Computed values

| Compound | Space group | Theory | Calculated bandgap energy [eV] | experiment |
|---|---|---|---|---|
| monoclinic CrHfN4Zr2 | C2/m | DFT-r2SCAN | 0.00 | - |
| tetragonal Hf3O8Zr | I-42m | DFT-PBE | 4.40 | - |
| cubic CaO3Ti | - | GW (G0W0@PBE) | 3.44 | CaO3Ti (Pnma): band gap = 3.5 eV (powder) |
| monoclinic Si3Sn | C2/m | DFT-r2SCAN | 0.50 | - |